## RuB, (11-20) film, about 7 Å thick, with Co for the outermost Ru
r2SCAN meta-GGA results
calculated bandgap energy: 0.00 eV